PBEsol run on ordered Hf0.25Zr0.75O2 in #38, +3% biaxial strain in (010), no Poisson relaxation finished: computed E_g^dir = 4.081 eV
MACE-MPA-0 (machine-learned potential) run on TlSe-type InTlS2 finished: ΔE_f = -0.53 eV atom⁻¹